vacant O site near the boundary between Al$_2$O$_3$ and GaN(0001), interface 1, GaN (0001) (Ga face)/amorphous Al$_2$O$_3$, d = 2.7 Å into the Al$_2$O$_3$, site bonded to 3 Al atoms
functional: HISS
remark: one site in one model; a metastable level in HSE06; a nearby site is lower; a lower state of another sort isn't counted; the carrier is trapped on other atoms nearby; not converged with the cell's size; the same calculation in HSE06 missed its lab check
Fermi level position above the GaN VBM where the stable charge state changes between +1 and 0: 3.40 eV